Calculated properties

* monoclinic hafnia, substitutional W impurity at the Hf site next to a substitutional Sn impurity at the Hf site, charge -1, spin 1/2, about C1 symmetry, nucleus: W with 7 O at 2.03 to 2.18 Å, part of the defect and with the most spin: DD-PBE0 on HSE06 geometries (remark: transition-metal guests' couplings missed their lab check; this charge is never the stable one; may be spin-contaminated; much of the isotropic part may be the PAW potential's error; the PAW potential made test molecules' isotropic parts too large; the orbital term is left out, and may be large; the isotropic part lacks core polarization) ¹⁸³W Fermi contact coupling a_iso -375 MHz
* bixbyite indium(III) oxide (space group Ia3̄), substitutional Ir impurity at the In site, charge +2, spin 1, on the In site with 6 O at a mean 2.18 Å, about Ci symmetry, nucleus: In with 6 O at 2.10 to 2.41 Å, 3.39 Å from the atom with the most spin, mean of 2 alike: PBEsol on HSE06 geometries quadrupolar coupling constant CQ of ¹¹⁵In 213 MHz, Voronoi atomic spin population ρ 0.014 electrons
* α-cristobalite SiO2(101) with 4.9 single silanols per nm², reaction O-InMe2* + MeOH → O-InMe(OMe)* + CH4 (co-reactant's ligand exchange; following O-H* + InMe3 → O-InMe2* + CH4; the grafted In is bonded to one O and one OH of the surface), 1.63 nm² cell: rev-vdW-DF2//r2SCAN+rVV10 (remark: r2SCAN+rVV10 missed its lab check on barriers) Ea (from the adsorbed state) 1.15 eV, ΔE‡ relative to separated reactants 0.32 eV, back-reaction barrier from the surface-bound products 1.35 eV
* Si₂H₆* → SiH₃SiH₂* + H* on Rh(211) at an hfac precoverage of 1.7 nm⁻², 1.78 nm² cell, hfac: hexafluoroacetylacetonate: r2SCAN+rVV10//rev-vdW-DF2 (remark: the same calculation in rev-vdW-DF2 missed its lab check on clean surfaces' barriers; the layer has a lower arrangement that the search missed; the search may have missed a lower arrangement of the layer; the saddle is mainly another motion than the bond's breaking; the slab's lower magnetic state isn't used) ETS relative to the gas-phase reactant -0.38 eV
* wurtzite gallium nitride (space group P6₃mc), substitutional Mg impurity at the Ga site next to a substitutional B impurity at the Ga site, charge 0, spin 1/2, about C1 symmetry, nucleus: Ga with 4 N at 1.93 to 1.96 Å, 3.5 Å from the atom with the most spin: r2SCAN on HSE06 geometries ⁶⁹Ga quadrupole coupling constant 3.77 MHz, Voronoi atomic spin population ρ -0.002 electrons
* amorphous Si3N4 with 4.3 F and 4.3 NH per nm², etch step (*N)SiF3 + Cl(g) → *N• + SiClF3(g) (Cl• breaking the last Si-N back bond, from the Si side; once the site has reacted with 2 HF), four-coordinate silicon site, initial bond distances 1.57, 1.58 and 1.58 Å to fluorine and 1.67 Å to nitrogen, 1.16 nm² cell: r2SCAN+rVV10 (remark: one patch of a glass that a learned potential made; one site of one small amorphous model; the surface is metastable, as it has a lower form) ZPE correction to the activation energy from the adsorbed state -0.04 eV
* 4H-SiC (space group P63mc), Ga on Si's site next to interstitial C, 4H polytype, charge 0, spin 1/2, on the quasi-cubic site of Si, about Cs symmetry, nucleus: C with 1 C at 1.28 Å, 2 Si at 1.80 to 1.97 Å and 1 Ga at 2.20 Å, part of the defect and with the most spin, mean of 2 alike: r2SCAN on HSE06 geometries (remark: in a test radical the isotropic part was over 25% off the all-electron value) ¹³C isotropic hyperfine parameter a_iso 101 MHz, ¹³C anisotropic hyperfine parameter b (A∥ = a + 2b) 28.8 MHz
* Si0.5Ge0.5(100), with OH on each dimer's Si and H on its Ge, on alternate sides of the row, recoil ejection of Si(OH) from the surface, kick along the outward normal to the group Si(OH) as a whole, which has 2 Si-Ge and 1 Si-Si bonds to the surface and whose Si lies 2.13 Å below the highest atom, 1.22 nm² cell at 0 K, one trajectory after a recoil of 8.098 eV: r2SCAN molecular dynamics force pulling the Si(OH) fragment back toward the surface at 103.3 fs 0.50 eV/Å, force pulling the Si(OH) fragment back toward the surface at 128.52 fs 0.39 eV/Å
* clean AlN(101̄0), ordered monolayer of the phosphonic acid C7H9O3P (R-PO(OH)2 → RPO3H* + H*, R = benzyl, H* on a surface anion), 1-molecule cell, 3.24 molecules/nm²: rev-vdW-DF2 (remark: this kind of calculation missed its lab check; protons moved, so the layer isn't quite the equation's product) monolayer thickness (top atom of the uncoated surface to top atom of the molecules, excluding H) 6.6 Å
* amorphous In-Ga-Zn oxide (In:Ga:Zn = 1:4:1), In atom (with a share of the trapped electrons; neighbours O at 2.11, 2.30, 2.44 and 2.55 Å; nearest metal Ga at 2.75 Å; 3.47 Å from the defect) at interstitial H (charge -1; as a hydroxyl; nearest metals Ga at 2.5 Å, Zn at 2.7 Å, In at 2.7 Å, Ga at 3.0 Å and In at 3.0 Å): DFT-r2SCAN (remark: a learned potential made the glass; it may ionize in a larger cell; metals trap two of the electrons, and in HSE06 such forms are almost never as stable as charge +1; includes a lasting rearrangement of the glass) gain ΔNs in sphere-integrated s-state occupation, referenced to the same atom in the defect-free system 0.30